Calculations on the orthorhombic Ac2IrN3 (001) surface (Immm) (another termination) with r²SCAN+rVV10 yield a vacuum work function of 4.19 eV. Calculations on the (11-20) surface of Sr2Th3Si3C (P63/mcm) with DFT-r2SCAN yield a vacuum work function of 3.38 eV.